crystal, symmetry, case, method, ε(0)
Ga₂Mg₂CaN₄, "Cm, monoclinic", on the lattice of CaMg2Al2N4, r²SCAN, 16.2